Cu$_2$HgSnS$_4$ in Pmn2$_1$ was studied in PBE+U (remark: doubtful: it includes the strain energy of another functional's geometry), where its energy relative to the I-42m structure equals 4.68 meV/atom.